DFT-PBE run on Cr4CN3 [P-6m2, no. 187] finished: G = 252 GPa, Young's modulus = 611 GPa
r²SCAN+rVV10 run on AgBi2O2Br3 [I4/mmm, no. 139] finished: G = 18.7 GPa, Young's modulus = 50.1 GPa
DFT (r2SCAN) run on CaOsSi [P4/nmm, no. 129] finished: G = 49 GPa, Young's modulus = 120 GPa
DFT (r2SCAN) run on Ni7Te4 [P-4m2, no. 115] finished: G = 39 GPa, Young's modulus = 106 GPa
DFT (r2SCAN) run on PdAg2Ga6 [P-3m1, no. 164] finished: G = 9 GPa, Young's modulus = 26 GPa
DFT (r2SCAN) run on Rh3Sn [I4/mmm, no. 139] finished: G = 98 GPa, Young's modulus = 256 GPa
DFT (r2SCAN) run on Mo2Ni3Si [R-3m, no. 166] finished: G = 147 GPa, Young's modulus = 373 GPa
DFT (r2SCAN) run on Ruddlesden-Popper Ba2PbO4 [I4/mmm, no. 139] finished: G = 48 GPa, Young's modulus = 123 GPa
DFT-PBE run on Gd2Pt17 [P-6m2, no. 187] finished: G = 70 GPa, Young's modulus = 187 GPa
DFT (r2SCAN) run on A15 V3Sn, non-spin-polarized finished: G = 26 GPa, Young's modulus = 75 GPa
DFT (r2SCAN) run on Ta4CoRu3 [Im-3m, no. 229] finished: G = 52 GPa, Young's modulus = 145 GPa
DFT (r2SCAN) run on Tl4PtS2Cl2 [Pbam, no. 55] finished: G = 7 GPa, Young's modulus = 20 GPa
DFT (r2SCAN) run on ScNi2Be3 [P6/mmm] finished: G = 72 GPa, Young's modulus = 185 GPa
DFT-PBE run on ZrBe2H [P-6m2, no. 187] finished: G = 96 GPa, Young's modulus = 231 GPa
DFT (r2SCAN) run on V2Ru2C [P6_3/mmc, no. 194] finished: G = 76 GPa, Young's modulus = 209 GPa
DFT (r2SCAN) run on AlVO4 [C2/m] finished: G = 87 GPa, Young's modulus = 225 GPa
DFT (r2SCAN) run on W2Ru5B3 [Cmc2_1, no. 36] finished: G = 107.6 GPa, Young's modulus = 291 GPa
DFT-PBE run on GdScSi2 [Pmmn, no. 59] finished: G = 61 GPa, Young's modulus = 150 GPa
DFT (r2SCAN) run on NaAlO2 [Fd-3m, no. 227] finished: G = 123.2 GPa, Young's modulus = 297 GPa
DFT (r2SCAN) run on Ta3B8 [Cmmm, no. 65] finished: G = 244 GPa, Young's modulus = 566 GPa
DFT (r2SCAN) run on YbCuP [P63/mmc] finished: G = 60 GPa, Young's modulus = 147 GPa
DFT-PBE run on MgPd2Sb [Fm-3m] finished: G = 29 GPa, Young's modulus = 79 GPa
r²SCAN+rVV10 run on BiScSe3 [P2/m, no. 10] finished: G = 21 GPa, Young's modulus = 52 GPa
DFT (r2SCAN) run on ZrTa3O6 [R-3, no. 148] finished: G = 68 GPa, Young's modulus = 178 GPa
DFT-PBE run on MgZr2H6 [P-3m1, no. 164] finished: G = 41 GPa, Young's modulus = 108 GPa
DFT-PBE run on Zn3Be2O5 [P2_1, no. 4] finished: G = 71 GPa, Young's modulus = 185 GPa
DFT (r2SCAN) run on CaAuAl [Pnma, no. 62] finished: G = 32 GPa, Young's modulus = 84 GPa
DFT (r2SCAN) run on TiCuAl2 [P4/mmm, no. 123] finished: G = 83 GPa, Young's modulus = 205 GPa
DFT-PBE run on CsCl-type PdAl finished: G = 52 GPa, Young's modulus = 139 GPa
r²SCAN+rVV10 run on MgHg2Se3 [Imm2, no. 44] finished: G = 14 GPa, Young's modulus = 38 GPa
DFT (r2SCAN) run on ScRuZn [Cmcm, no. 63] finished: G = 35 GPa, Young's modulus = 96 GPa
DFT (r2SCAN) run on PbCdF4 [P4/mmm] finished: G = 26 GPa, Young's modulus = 72 GPa